First-principles data

Formula, Space group, Functional, DOS at EF [per eV per atom]
tetragonal Pd4Cu3As, I4/mmm, DFT (r2SCAN), 0.35
orthorhombic SrMg2Cu, Cmcm, DFT (r2SCAN), 0.53
monoclinic Ti6C3P, P2_1/m, DFT (r2SCAN), 0.41
Ca3Ni4In2, C2/m, DFT (r2SCAN), 0.68